With r²SCAN, we obtain for ThSbAs (space group P4/nmm) an energy above competing phases of -18 meV/atom and a states at Fermi level of 0.26 per eV per atom.
With r²SCAN, we obtain for NaPtZn (space group P4/nmm, tetragonal) a volume of 19.6 Å³/atom.
With r²SCAN, we obtain for LiAl(CN2)2 (space group P2/m) an electronic permittivity of 3.57.
Calculations on SrAg2Se2 (space group P-3m1, trigonal) with HSE06 yield a calculated band gap of 1.50 eV.
Calculations on CaMnAsH (space group P4/nmm, tetragonal) with r²SCAN yield a largest atomic moment of 3.81 μB, a magnetisation of 0.00 T and a lead of parallel spins over the best other order of -504 meV per magnetic atom.
Calculations on Li2PdH3 (space group R-3m) with r²SCAN yield a magnetic moment of 0.00 μB/atom.
With r²SCAN+rVV10, we obtain for Rb2K2CdP2 (space group R-3m, rhombohedral) a volume of 37.4 Å³/atom.
With r²SCAN+rVV10, we obtain for InAlTe3 (space group R3m, rhombohedral) a formation energy of -0.43 eV/atom.
With r²SCAN, we obtain for zirconium dodecaboride (space group Fm-3m, cubic) a magnetic moment of 0.00 μB/atom.
With r²SCAN, we obtain for SmInO3 (space group P63cm, hexagonal) a volume of 14.7 Å³/atom.
Calculations on ScTeI (space group F-43m) with r²SCAN+D4 yield a density-of-states mass of the electrons of 1.15 mₑ, an electrons' least distance to the next band, among the states near their edge of 0.00 eV, an electron mass in the lightest direction of 0.76 mₑ, an electron mass in the heaviest direction of 0.76 mₑ, an electrons' distance to the next band at their edge of 0.00 eV and a density-of-states mass of the holes of 2.55 mₑ.
Calculations on half-Heusler LaPdBi with r²SCAN yield a formation energy of -1.10 eV/atom.
Calculations on HgNbO3 (space group I4122) with an independent-particle absorption spectrum (r²SCAN, shifted to HSE06's gap) yield a birefringence at 589 nm of 0.211, a refractive index at 589 nm of 2.48 and a calculated height of the onset of absorption above the band gap of 0.01 eV.
Calculations on titanium(IV) oxychloride (space group Immm, orthorhombic) with HSE06 yield a calculated band gap of 2.95 eV.
Calculations on Rb4Be3P3Br (space group P-6m2, hexagonal) with r²SCAN+rVV10 yield a volume of 30.6 Å³/atom.
With r²SCAN, we obtain for hexagonal vanadium disilicide a width of the hyperbolic range of photon energy of 0.00 eV, a chroma C* of 5, a lightness L* of 76, a redness a* of 0.00, a yellowness b* of 5 and a least plasma energy over polarisations of 2.38 eV.
With r²SCAN, we obtain for dichromium trisulfide (space group C2/m, monoclinic) a volume of 17.6 Å³/atom.
Calculations on Li2SnBi (space group P4/mmm) with r²SCAN+rVV10 yield a formation energy of -0.36 eV/atom.
Calculations on Be2AlF7 (space group R-3, rhombohedral) with r²SCAN+rVV10 yield a lowest optical vibration at Γ of 120 cm⁻¹ and a highest vibration at Γ, with the longitudinal shift of 983 cm⁻¹.
With Boltzmann equation in PET-MAD, on a structure that the potential relaxed and DFT didn't, we obtain for YSiTe3 (space group R-3, rhombohedral) (temperature: 300) a mean lattice thermal conductivity at 300 K by the Boltzmann equation in a learned potential of 3.65 W/(m K), a lattice thermal conductivity in its best direction at 300 K by the Boltzmann equation in a learned potential of 5.15 W/(m K), a lattice thermal conductivity in its worst direction at 300 K by the Boltzmann equation in a learned potential of 0.65 W/(m K), a ratio of the best direction's lattice thermal conductivity to the worst's at 300 K by the Boltzmann equation in a learned potential of 7.96, a mean lattice thermal conductivity with one isotope of each element at 300 K by the Boltzmann equation in a learned potential of 3.77 W/(m K) and a mean width of the phonons, as a share of their frequency, at 300 K by the Boltzmann equation in a learned potential of 0.8 %.
Calculations on copper(I) vanadate (space group I-42m, tetragonal) (temperature: 900, doping: 19) with scattering in proportion to the density of states in r²SCAN yield a Seebeck coefficient with 10¹⁹ electrons per cm³ at 900 K, with scattering in proportion to the density of states of -320 μV/K and a Seebeck coefficient with 10¹⁹ holes per cm³ at 900 K, with scattering in proportion to the density of states of 594 μV/K.
Calculations on TaPtSi (space group Pnma, orthorhombic) with PBEsol, quasi-harmonic to first order yield a mean linear thermal expansion at 300 K by PBEsol of 8.2 10⁻⁶/K, a mean linear thermal expansion from 300 to 1000 K by PBEsol of 8.8 10⁻⁶/K, a mean Grüneisen parameter at 300 K by PBEsol of 2.31 and a thermal pressure coefficient at 300 K by PBEsol of 5.91 MPa/K.
Calculations on KNaMg2F6 (space group Amm2, orthorhombic) with r²SCAN yield a formation energy of -3.52 eV/atom.
With r²SCAN+rVV10, we obtain for ZnBeTe2 (space group P-4m2, tetragonal) a calculated band gap of 2.02 eV.